First-principles data

At the r2SCAN-D4//ωB97X-D3(BJ) level, the gas-phase electron-impact dissociative ionization e + CoFCl → CoF⁺ + Cl + 2e (remark: not checked against measurements) shows a 0 K thermochemical limit for the reaction of 13.12 eV.

At the r2SCAN level, Mn at the Σ7 (321)[-111] symmetric tilt grain boundary in fcc Ir (most stable site, one solute atom per 0.83 nm²) shows a d$_{min}$(Mn-Ir) at the Mn solute of 2.71 Å, a QTAIM charge of the Mn solute of 1.01 e, a local magnetic moment of the Mn solute from Hirshfeld analysis of 3.52 μB and a Voronoi volume of the Mn solute of 14.3 Å^3.

At the LAK on r2SCAN geometries level, an O atom (of a hydroxyl; neighbours Zn at 2.03 Å (which has 5 O), In at 2.10 Å (5 O), Zn at 2.32 Å (6 O); H at 0.990 Å; 0.99 Å from the defect) at an O vacancy holding two H (charge +2; as one H on metal and a hydroxyl; the missing O was bonded to 3 In and 1 Ga; nearest metals Ga at 1.8 Å, In at 2.3 Å, In at 2.5 Å, In at 2.5 Å and Ga at 3.6 Å) in amorphous In-Ga-Zn oxide (In:Ga:Zn = 2:1:2) (remark: such values missed their lab check; a learned potential made the glass; the sign means little, as η is near 1) shows a ¹⁷O quadrupole coupling constant (C_Q) of -5.28 MHz and a quadrupole asymmetry parameter η of 0.87.

At the r2SCAN ΔSCF on r2SCAN+rVV10 geometries level, a Mo atom (in ClMoO2; bonded to 2 O and Cl, and to 2 O of the surface) of the adsorbed product of the step O-H* + MoO2Cl2 → O-MoO2Cl* + HCl on hydroxylated h-La$_{2}$O$_{3}$(0001) with 10.0 OH nm⁻² (surface coverage 0.83 nm⁻²) (remark: not checked against measurements; one of several forms of this termination; the surface is metastable, as it has a lower form; the product may have lower forms; a little less sure, as it converged slowly; less sure for a transition metal in a compound) shows a Mo 3d5/2 BE shift relative to gas-phase MoO$_{2}$Cl$_{2}$ (Mo bonded to 2 O and 2 Cl) of -3.63 eV and a relaxation part of the Mo 3d5/2 XPS chemical shift relative to molybdenum bonded to 2 oxygen and 2 chlorine atoms in gas-phase MoO$_{2}$Cl$_{2}$ of -1.56 eV.

According to ωB97M-V/C-PCM//B3LYP-D4 with no outer waters and a literature proton hydration energy, the aqueous half-reaction [RuOF4(H2O)] + 2 e⁻ ⇌ [RuF4(OH)2]²⁻ (remark: the same calculation in ωB97M-V/SMD missed its lab check) has an E⁰ vs. standard hydrogen electrode of 1.97 V.

At the r2SCAN+rVV10 level, a slab model of the tetragonal Hf$_{0.5}$Zr$_{0.5}$O$_{2}$ (101) surface (P42/nmc, free-standing, 6 cation layers) (indexed on a 3.6 × 3.6 × 5.2 Å cell, Hf and Zr in alternate planes, bare, doped with 2 Y for Hf and 1 O vacancy per 45 Å² cell, dopants in the outermost cation layer) (remark: not checked against measurements; the doped film is only metastable; the k-mesh can miss a band edge) shows a depth of the valence band maximum below the vacuum level of the face near the dopants of 6.93 eV, an energy from the valence band maximum to the vacuum level at the far face of 7.07 eV, a χ (dopant-side surface) of 2.63 eV, a χ (surface far from the dopants) of 2.77 eV and a calculated bandgap (counting any surface states) of 4.31 eV.

According to ωB97M-V//ωB97X-D3(BJ), the insertion reaction SiCl(CH$_{3}$)$_{3}$ + SiCl$_{2}$ → CH$_{3}$SiCl(CH$_{3}$)SiCl$_{2}$CH$_{3}$ in the gas phase has a ΔH of reaction at 298 K of -133.5 kJ mol⁻¹, a ΔG$_{r}$ at 1 bar and 100 °C of -74.5 kJ mol⁻¹, a ΔG$_{r}$ at 1 bar and 200 °C of -57.6 kJ mol⁻¹, a ΔG$_{r}$ at 1 bar and 300 °C of -40.8 kJ mol⁻¹ and a ΔG$_{r}$ at 1 bar and 400 °C of -24.1 kJ mol⁻¹.

At the r2SCAN+rVV10//rev-vdW-DF2 level, RuH(PF$_{2}$)(PF$_{3}$)$_{2}$* dissociation into RuH(PF$_{2}$)(PF$_{3}$)* and PF$_{3}$* on Ru(0001) (remark: this method puts whole depositions too far uphill) shows a reaction energy at infinite separation of the adsorbed species of -0.09 eV.

According to HSE06, a substitutional Mg impurity in carbon (Fd$\bar{3}$m) (charge +1, spin 3/2, about Td symmetry, nucleus: C with 4 C at 1.49 to 1.55 Å, 1.49 Å from the atom with the most spin, mean of 12 alike) has an A$_{iso}$(¹³C) of -5.47 MHz, a b(¹³C) (where A∥ = a + 2b) of 0.95 MHz, an atomic spin population (Voronoi partitioning) of 0.009 electrons and a local s-channel spin population (PAW-sphere projection) of -0.002 electrons.

According to HSE06 at r2SCAN's lattice, a complex of a Mg atom occupying a Ga lattice site and a Sc atom occupying a Ga lattice site in wurtzite gallium(III) nitride (charge -1, Cs symmetry, local vibrational mode: the 3rd highest of 3, in a phonon gap) (remark: its lab check passed, but had no case like this) has a harmonic frequency of 369 cm-1.

At the r2SCAN+rVV10 level, AlN(10-10), with one OH on each top Al and one H on each top N, after adsorbing 8.6 HF per nm² (0.93 nm² surface cell) (remark: a rebuilt layer, which a real surface needn't reach; from a provisional projection; the starting surface has a lower form) shows a mean ICOHP per H–N bond, added H with 1 N neighbours of -9.06 eV and an ICOBI bond index of the H–N bonds, averaged over added H with N coordination number 1 of 0.87.

According to transition-state theory on HSE06-D3(BJ)//r2SCAN+rVV10, the reaction O-H* + Si(nPr)(OMe)3 → O-Si(nPr)(OMe)2* + MeOH (Si(nPr)(OMe)3 = trimethoxy(propyl)silane) on amorphous Ta2O5 with 4.7 OH per nm² (1.27 nm² cell, gas at 10 Pa) (remark: not checked against measurements; one patch of a glass that a learned potential made; other bonds change too; the slab has a lower form) has an E$_{a}$ for desorption of the gaseous product (Arrhenius, 250 °C) of 0.68 eV and a log10 of the desorption rate constant of the gaseous product in s⁻¹ at 250 °C of 9.6.

At the r2SCAN+rVV10 level, an In atom (bonded to 2 C and N, and to O of the surface) of intact adsorbed (3-dimethylaminopropyl)dimethylindium on bare amorphous InGaZnO4 (coverage 0.86 per nm²) (remark: one small patch, and a learned potential made the glass; partly dissociated, with a bond stretched by over 18%; at best metastable, as a reacted form is lower) shows a d$_{min}$(In–C) of 2.16 Å, a maximum In–C bond length of 2.18 Å, an interatomic distance between bonded In and N atoms of 2.34 Å, an indium–oxygen bond distance to the surface of 2.09 Å and a height relative to the topmost heavy atom of the surface before adsorption of 1.4 Å.

At the CCSD(T)//ωB97X-D3(BJ) level, the dissociative (e,2e) ionization of gas-phase SbCl$_{3}$(OH$_{2}$) to H$_{2}$O⁺ and neutral SbCl$_{3}$ (remark: not checked against measurements) shows a 0 K thermochemical limit for the reaction of 12.80 eV.

At the r2SCAN+rVV10//rev-vdW-DF2 level, the reaction Ni(tmeda)Cl2* + SiH3* → Ni(tmeda)Cl* + SiH3Cl* on Ni-terminated δ-Ni2Si(100) (axes b < a < c) (tmeda: tetramethylethylenediamine) (remark: this method puts whole depositions too far uphill) shows a reaction energy at infinite separation of the adsorbed species of -0.74 eV.

At the rev-vdW-DF2//r2SCAN+rVV10 level, the reaction C3H9OSi* + H2O → C3H10OSi + OH* at a full inhibitor layer of (diethylamino)trimethylsilane (bound by SiMe3(NEt2) + H* → SiC3H9* + C4H11N; 2.5 per nm²) on amorphous HfO$_{2}$ surface with an OH density of 6.7 nm⁻² (1.19 nm² supercell) (remark: r2SCAN+rVV10 missed its lab check on layers' densities and losses; one patch of a glass that a learned potential made) shows a reaction barrier from the adsorbed state of 0.90 eV, a transition-state energy relative to the separated reactants of 0.12 eV, an adsorbed-product state energy with respect to the isolated reactants of 0.07 eV, a reaction energy from the separated reactants to the separated products of 0.38 eV and a byproduct desorption energy, E$_{des}$ of 0.30 eV.